Computed values

Compound & Space group & Theory & Result \\
\hline
hexagonal TiCuIn & No. 194 & DFT (r2SCAN) & elastic tensor component C$_{33}$ 180.4 GPa; elastic tensor component C$_{44}$ 57.75 GPa; orientationally averaged unscreened plasma frequency 4.231 eV; ab-plane unscreened plasma frequency 2.823 eV; c-axis Drude plasma frequency 6.144 eV; direction-averaged ρλ 10.06 10⁻¹⁶ Ω m² \\
VSn2S6 & R-3 & rVV10 & elastic tensor component C$_{33}$ 35.75 GPa; elastic tensor component C$_{44}$ 10.49 GPa; Poisson's ratio from the Hill-averaged bulk and shear moduli 0.285 \\